Simulation summary

| formula | system | functional | remark | result |
|---|---|---|---|---|
| parallel bilayer GaS at the midpoint of the sliding path from AbbA BccB to AbbA CaaC | under -2% biaxial strain, stacking listed bottom to top, anions in uppercase | r2SCAN+rVV10 | not checked against measurements | energy relative to AbbA BccB stacking 11.73 meV per unit cell; interlayer spacing between the facing atomic planes 3.320 Å |
| a bilayer of GaSe-type In2SSe (S-In-In-Se from the bottom) on GaSe-type In2SSe (Se-In-In-S from the bottom) with its upper layer shifted 5/12 of the cell's long diagonal from AbbA AbbA stacking | sites lettered from the bottom, anions in capitals, AbbA BccB is at 1/3 | r2SCAN+rVV10 | not checked against measurements | energy relative to AbbA BccB stacking 12.85 meV per unit cell; interlayer spacing between the facing atomic planes 3.060 Å; electrostatic potential step (vacuum above minus below) 22.6 mV |